Simulation summary

Q: What does r2SCAN give for the Mo-Pd-Pt compound MoPd₃Pt₄ (space group I4/mmm, #139)?
A: The CIELAB lightness L* is 86, the CIELAB a* (+ red, − green) is 2, the color parameter b* is 1 and the metric chroma C*_ab is 3.